DFT results

[r2SCAN+rVV10] amorphous SiO2 surface with an OH density of 4.1 nm⁻², tricarbonyl(trimethylenemethane)ruthenium adsorbed on a full inhibitor layer of HCOOH (bound by HCOOH + OH* → CHO2* + H2O; 4.1 per nm²), surface cell area 1.45 nm² (remark: not checked against measurements; one patch of a glass that a learned potential made; the slab has a lower form): molecular adsorption energy (negative if bound) = -0.54 eV
[r2SCAN+rVV10] amorphous HfO2 surface with an OH density of 6.7 nm⁻², bis(cyclopentadienyl)dimethylhafnium adsorbed on a full inhibitor layer of butanethiol (bound by BuSH + OH* → C4H9S* + H2O; 3.3 per nm²), less one molecule per cell,, surface cell area 1.19 nm² (remark: not checked against measurements; one patch of a glass that a learned potential made): molecular adsorption energy (negative if bound) = -0.81 eV
[rev-vdW-DF2//r2SCAN+rVV10] clean W(110) surface, bis(tert-butylimido)bis(dimethylamido)molybdenum adsorbed on a full inhibitor layer of pyridine (bound by pyridine → C5H4N* + ½ H2; 4.7 per nm²), surface cell area 1.48 nm² (remark: not checked against measurements): molecular adsorption energy (negative if bound) = -0.62 eV
[r2SCAN+rVV10] clean Ru(0001) surface, tetrakis(dimethylamido)titanium adsorbed on a full inhibitor layer of bis(dimethylamino)dimethylsilane (bound by SiMe2(NMe2)2 → SiC6H17N2* + ½ H2; 1.9 per nm²), surface cell area 1.57 nm² (remark: not checked against measurements): molecular adsorption energy (negative if bound) = -0.69 eV
[rev-vdW-DF2//r2SCAN+rVV10] amorphous Al2O3 surface with an OH density of 7.2 nm⁻², bis(ethylcyclopentadienyl)ruthenium adsorbed on a full inhibitor layer of acetylacetone (enol) (bound by Hacac + OH* → C5H7O2* + H2O; 3.6 per nm²), less one molecule per cell,, surface cell area 1.11 nm² (remark: not checked against measurements; one patch of a glass that a learned potential made; the slab has a lower form): molecular adsorption energy (negative if bound) = -0.65 eV
[r2SCAN+rVV10] clean Cu(111) surface, (cyclopentadienyl)tris(dimethylamido)hafnium adsorbed on a full inhibitor layer of pyridine (bound by pyridine → C5H4N* + ½ H2; 4.7 per nm²), less one molecule per cell,, surface cell area 1.48 nm² (remark: not checked against measurements): molecular adsorption energy (negative if bound) = -0.92 eV
[r2SCAN+rVV10] amorphous TiO2 with 4.1 OH per nm², MoO2Cl2 adsorbed on a full inhibitor layer of aniline (bound by aniline + OH* → C6H6N* + H2O; 2.7 per nm²), 1.46 nm² cell (remark: not checked against measurements; one patch of a glass that a learned potential made): molecular adsorption energy (negative if bound) = -1.46 eV
[HSE06-D3(BJ)//r2SCAN+rVV10] amorphous Si3N4 with 4.3×10¹⁴ cm⁻² NH2 and 4.3×10¹⁴ cm⁻² NH, dicarbonyl(cyclopentadienyl)(ethyl)ruthenium adsorbed on a full inhibitor layer of acetic acid (bound by AcOH + NH2* → C2H3O2* + NH3; 4.3 per nm²), surface cell area 1.16 nm² (remark: not checked against measurements; one patch of a glass that a learned potential made; the slab has a lower form): molecular adsorption energy (negative if bound) = -0.83 eV